HSE06 gives Hf₅ZrGa₂O₂ (Amm2, no. 38) a density of states within about 0.4 eV of the Fermi energy of 0.397 states/eV per atom and a mixing energy relative to Zr₃GaO and Hf₃GaO in the Cmcm structure of 1.999 meV/atom.
SCAN+rVV10 gives the point defect Hf_Ni⁰ in Hf₄NiGe (I422, no. 97) (24-atom cell) a density of states within about 0.4 eV of the Fermi energy of 0.979 states/eV per atom.
PBEsol gives Mn₃Co₅ (Pmm2, no. 25) (remark: doubtful) a density of states within about 0.4 eV of the Fermi energy of 1.236 states/eV per atom, a DOS spin polarization near EF of -2.54 %, a G_Hill of 148.6 GPa, a Young's modulus E in the Hill approximation of 375.3 GPa, a highest Γ-point phonon frequency of the simulation cell of 313.4 1/cm and a maximum site-projected spin moment of 1.501 μB.
WC predicts that full-Heusler HfNi2Sn (Fm-3m) has a density of states within about 0.4 eV of the Fermi energy of 0.528 states/eV per atom.
optB88-vdW gives delafossite PdCoO₂ (R-3m, no. 166) a density of states within about 0.4 eV of the Fermi energy of 0.257 states/eV per atom.
HSEsol predicts that the point defect v_Co⁰ in TiCoSi (P4/nmm, no. 129) (24-atom cell) has a density of states within about 0.4 eV of the Fermi energy of 0.445 states/eV per atom.
HSEsol predicts that the point defect v_Co⁰ (site 2 of 2) in IrCo₆Ni (P-6m2, no. 187) (24-atom cell) (remark: doubtful: the run may have ended in a false, metastable or unconverged electronic or spin state) has a density of states within about 0.4 eV of the Fermi energy of 0.337 states/eV per atom, a DOS spin polarization near EF of -36.05 %, a total magnetic moment per cell of 38.91 μB and a maximum site-projected spin moment of 2.160 μB.
LDA predicts that Sc6Ir5Pt (Cmmm) has a density of states within about 0.4 eV of the Fermi energy of 0.351 states/eV per atom.
HISS predicts that ZrFeCo₄ (F-43m, no. 216) (remark: doubtful: the average over energy may be far from the value at the Fermi level itself, and can even change the other way) has a density of states within about 0.4 eV of the Fermi energy of 0.311 states/eV per atom and a DOS spin polarization near EF of 11.21 %.
r²SCAN+rVV10 predicts that Ru₆Ge₂Si (P-62m, no. 189) has a density of states within about 0.4 eV of the Fermi energy of 1.141 states/eV per atom.
r²SCAN+rVV10 predicts that Li substituting for Mg in MgFeBi2O6 (R3) (1 in 4) has a density of states within about 0.4 eV of the Fermi energy of 0.209 states/eV per atom, a DOS spin polarization near EF of 14.93 %, a total magnetic moment per cell of 13.59 μB and a maximum site-projected spin moment of 3.022 μB.
PBEsol gives Ti₂NbSb (P4/mmm, no. 123) a density of states within about 0.4 eV of the Fermi energy of 0.790 states/eV per atom, a G_Hill of 72.94 GPa, a Young's modulus E in the Hill approximation of 186.5 GPa, an elastic stiffness constant C11 of 216.6 GPa, an elastic stiffness constant C12 of 111.6 GPa and an elastic stiffness constant C13 of 82.83 GPa.